Calculated properties

LAK on r²SCAN geometries run on amorphous oxide of In and Ga in the atomic ratio 1:5, O atom (bonded to 3 Ga; 1.54 Å from the defect) at interstitial H (charge -1; as a hydroxyl; nearest metals Ga at 2.5 Å, Ga at 2.5 Å, Ga at 2.6 Å, Ga at 2.6 Å and Ga at 2.9 Å) (remark: such values missed their lab check; a learned potential made the glass; metals trap two of the electrons, and in HSE06 such forms are almost never as stable as charge +1; includes a lasting rearrangement of the glass) finished: ¹⁷O QCC (C_Q) = 2.98 MHz
r2SCAN run on amorphous oxide of In and Ga in the atomic ratio 2:1, O atom (bonded to 4 In; 3.03 Å from the defect) at an O vacancy with one H 4.3 Å away (charge -1; as H on metal; the missing O was bonded to 2 In and 1 Ga; the metals nearest to the vacant site are In at 1.8 Å, In at 2.0 Å, In at 2.2 Å, In at 2.3 Å and In at 3.8 Å) (remark: such values missed their lab check; a learned potential made the glass; it may ionize in a larger cell; metals trap two of the electrons, and in HSE06 such forms are almost never as stable as charge +1) finished: ¹⁷O QCC (C_Q) = 1.78 MHz, EFG tensor asymmetry = 0.75
LAK on r²SCAN geometries run on amorphous In-Ga-Zn oxide (In:Ga:Zn = 3:1:1), O atom (bonded to 3 In; 2.84 Å from the defect) at an O vacancy with one H 2.9 Å away (charge -1; as H on metal; the missing O was bonded to 2 In, 1 Ga and 1 Zn; the metals nearest to the vacant site are In at 1.4 Å, Ga at 1.7 Å, In at 2.5 Å, Zn at 2.5 Å and In at 3.6 Å) (remark: such values missed their lab check; a learned potential made the glass; metals trap two of the electrons, and in HSE06 such forms are almost never as stable as charge +1) finished: ¹⁷O QCC (C_Q) = 4.92 MHz
HSE06 on r²SCAN geometries run on amorphous InGaZnO_x (In/Ga/Zn molar ratio 1/3/6), O atom (bonded to 1 Ga and 3 Zn; 3.96 Å from the defect) at an O vacancy (charge +2; the missing O was bonded to 1 In, 1 Ga and 2 Zn; nearest metals Ga at 2.2 Å, Zn at 2.2 Å, Zn at 2.3 Å, In at 2.5 Å and Zn at 2.9 Å) (remark: such values missed their lab check; a learned potential made the glass) finished: ¹⁷O QCC (C_Q) = 3.35 MHz
HSE06 on r²SCAN geometries run on amorphous In-Ga-Zn oxide (In:Ga:Zn = 2:1:2), O atom (bonded to 2 In, 1 Ga and 1 Zn at 1.91 to 2.30 Å), defect-free, quenched sample 7 (remark: such values missed their lab check; a learned potential made the glass) finished: ¹⁷O QCC (C_Q) = 2.97 MHz
r2SCAN run on amorphous InGaZnO4 of low density (5.24 g/cm³), O atom (bonded to 1 In, 1 Ga and 1 Zn; 3.93 Å from the defect) at interstitial H (charge +1; as a hydroxyl; nearest metals Ga at 2.4 Å, Ga at 2.6 Å, In at 2.8 Å, In at 3.1 Å and Zn at 3.3 Å) (remark: such values missed their lab check; a learned potential made the glass; includes a lasting rearrangement of the glass) finished: ¹⁷O QCC (C_Q) = 5.82 MHz, EFG tensor asymmetry = 0.52
HSE06 on r²SCAN geometries run on amorphous oxide of Ga and Zn in the atomic ratio 2:1, O atom (bonded to 2 Ga and 1 Zn; 2.68 Å from the defect) at an O vacancy (charge 0; the missing O was bonded to 3 Ga; nearest metals Ga at 1.6 Å, Ga at 1.7 Å, Zn at 3.4 Å, Zn at 3.4 Å and Ga at 3.5 Å) (remark: such values missed their lab check; a learned potential made the glass; includes a lasting rearrangement of the glass) finished: ¹⁷O QCC (C_Q) = 5.31 MHz
LAK on r²SCAN geometries run on amorphous oxide of In and Zn in the atomic ratio 2:1, O atom (bonded to 3 In and 1 Zn; 3.34 Å from the defect) at an O vacancy holding two H (charge +2; as one H on metal and a hydroxyl; the missing O was bonded to 4 In; nearest metals In at 2.1 Å, In at 2.3 Å, In at 2.3 Å, In at 2.7 Å and Zn at 3.7 Å) (remark: such values missed their lab check; a learned potential made the glass) finished: ¹⁷O QCC (C_Q) = 3.08 MHz
LAK on r²SCAN geometries run on amorphous InGaZnO_x (In/Ga/Zn molar ratio 2/3/1), O atom (bonded to 1 In and 2 Ga; 2.74 Å from the defect) (the higher in coupling of 2 such) at interstitial H (charge -1; as H on metal; nearest metals In at 1.9 Å, In at 2.0 Å, Ga at 3.0 Å, Ga at 3.2 Å and In at 3.4 Å) (remark: such values missed their lab check; a learned potential made the glass; the structure isn't a minimum in HSE06; usually not the lowest form at this charge) finished: ¹⁷O QCC (C_Q) = 5.16 MHz
HSE06 on r²SCAN geometries run on amorphous InGaZnO_x (In/Ga/Zn molar ratio 1/3/2), O atom (bonded to 1 Ga and 2 Zn; 3.44 Å from the defect) at an O vacancy with one H 3.6 Å away (charge -1; as H on metal; the missing O was bonded to 1 Ga and 3 Zn; the metals nearest to the vacant site are Zn at 1.2 Å, Ga at 1.6 Å, Zn at 2.4 Å, Ga at 3.0 Å and Ga at 3.5 Å) (remark: such values missed their lab check; a learned potential made the glass; metals trap two of the electrons, and in HSE06 such forms are almost never as stable as charge +1) finished: ¹⁷O QCC (C_Q) = 5.43 MHz
HSE06 on r²SCAN geometries run on amorphous oxide of In and Zn in the atomic ratio 1:2, O atom (bonded to 4 Zn at 1.93 to 2.03 Å), defect-free, quenched sample 6 (remark: such values missed their lab check; a learned potential made the glass; the sign means little, as η is near 1) finished: ¹⁷O QCC (C_Q) = -1.78 MHz
r2SCAN run on amorphous InGaZnO_x (In/Ga/Zn molar ratio 1/1/2), O atom (bonded to 1 In, 1 Ga and 1 Zn; 2.96 Å from the defect) at an O vacancy (charge +2; the missing O was bonded to 1 Ga and 2 Zn; nearest metals Zn at 2.4 Å, Zn at 2.5 Å, Ga at 3.0 Å, Zn at 3.1 Å and Ga at 3.3 Å) (remark: such values missed their lab check; a learned potential made the glass) finished: ¹⁷O QCC (C_Q) = -3.92 MHz, EFG tensor asymmetry = 0.87
HSE06 on r²SCAN geometries run on amorphous InGaZnO_x (In/Ga/Zn molar ratio 2/1/3), O atom (bonded to 1 In, 1 Ga and 2 Zn; 2.84 Å from the defect) at an O vacancy holding one H (charge -1; as H on metal; the missing O was bonded to 2 In and 2 Zn; nearest metals In at 1.4 Å, In at 2.3 Å, Zn at 2.4 Å, Zn at 3.1 Å and Zn at 3.1 Å) (remark: such values missed their lab check; a learned potential made the glass; it may ionize in a larger cell; metals trap two of the electrons, and in HSE06 such forms are almost never as stable as charge +1; the sign means little, as η is near 1) finished: ¹⁷O QCC (C_Q) = -2.37 MHz
HSE06 on r²SCAN geometries run on amorphous InGaZnO_x (In/Ga/Zn molar ratio 3/2/1), O atom (bonded to 2 In and 1 Ga; 2.74 Å from the defect) at an O vacancy holding one H (charge -1; as H on metal; the missing O was bonded to 2 In and 2 Ga; nearest metals Ga at 1.7 Å, Ga at 1.9 Å, In at 2.9 Å, In at 3.4 Å and In at 3.4 Å) (remark: such values missed their lab check; a learned potential made the glass; it may ionize in a larger cell; metals trap two of the electrons, and in HSE06 such forms are almost never as stable as charge +1; includes a lasting rearrangement of the glass) finished: ¹⁷O QCC (C_Q) = 5.81 MHz
HSE06 on r²SCAN geometries run on amorphous oxide of In and Zn in the atomic ratio 1:3, O atom (bonded to 4 Zn; 3.81 Å from the defect) at an O vacancy holding two H (charge 0; as two H on metals; the missing O was bonded to 1 In and 3 Zn; nearest metals In at 2.0 Å, Zn at 2.1 Å, Zn at 2.1 Å, Zn at 2.3 Å and In at 3.3 Å) (remark: such values missed their lab check; a learned potential made the glass) finished: ¹⁷O QCC (C_Q) = 1.62 MHz
LAK on r²SCAN geometries run on amorphous InGaZnO_x (In/Ga/Zn molar ratio 4/1/1), O atom (bonded to 3 In; 3.33 Å from the defect) at interstitial H (charge -1; as H on metal; nearest metals Zn at 1.6 Å, In at 1.9 Å, Ga at 2.8 Å, In at 2.9 Å and Ga at 3.0 Å) (remark: such values missed their lab check; a learned potential made the glass; usually not the lowest form at this charge; includes a lasting rearrangement of the glass) finished: ¹⁷O QCC (C_Q) = 3.23 MHz